{"formula": "BiSbSeTe2", "case": "2D sheet, 2L, θ = 180°, Te atop Sb", "xc": "DFT (LDA)", "remark": "doubtful", "valence band maximum below the vacuum level [eV]": 5.3}
{"formula": "BiAsSe2Te", "case": "2D sheet, 2L, θ = 180°, Te atop Bi", "xc": "PBE+D3(BJ)", "remark": "doubtful", "valence band maximum below the vacuum level [eV]": 5.7}
{"formula": "WSeTe", "case": "2D sheet, bilayer, parallel stacking, Se over W", "xc": "optB86b-vdW", "remark": "doubtful", "valence band maximum below the vacuum level [eV]": 4.3}
{"formula": "indium monotelluride", "case": "2D sheet", "xc": "DFT-HSE06", "valence band maximum below the vacuum level [eV]": 5.9}
{"formula": "BiSbSe3", "case": "2D sheet", "xc": "PBEsol+D3", "remark": "doubtful", "valence band maximum below the vacuum level [eV]": 5.8}
{"formula": "ordered In0.5Ga0.5S0.5Se0.5", "case": "2D sheet, 2L, θ = 180°, Se atop Ga", "xc": "PBEsol+D3", "valence band maximum below the vacuum level [eV]": 5.8}
{"formula": "ordered In0.5Ga0.5Se", "case": "2D sheet, 2L, parallel orientation, Se eclipsing Se", "xc": "HSEsol", "remark": "doubtful", "valence band maximum below the vacuum level [eV]": 6.4}
{"formula": "molybdenum diselenide", "case": "2D sheet, bilayer, parallel stacking, Se over Mo", "xc": "PBE+D3(BJ)", "remark": "doubtful", "valence band maximum below the vacuum level [eV]": 5.0}
{"formula": "indium monosulfide", "case": "2D sheet, two monolayers stacked with a 180° twist, sulfur over hollow sites", "xc": "DFT (LDA)", "valence band maximum below the vacuum level [eV]": 6.3}
{"formula": "ZrSSe", "case": "sheet, two layers, parallel, S over Zr", "xc": "DFT (LDA)", "remark": "doubtful", "valence band maximum below the vacuum level [eV]": 5.9}
{"formula": "tungsten diselenide", "case": "2D sheet, bilayer, 180° twist, Se on top of Se", "xc": "HSE06@PBE", "valence band maximum below the vacuum level [eV]": 5.3}
{"formula": "MnBi2Te4", "case": "sheet, two layers, turned 180°, Te over Te", "xc": "HSE03", "valence band maximum below the vacuum level [eV]": 5.1}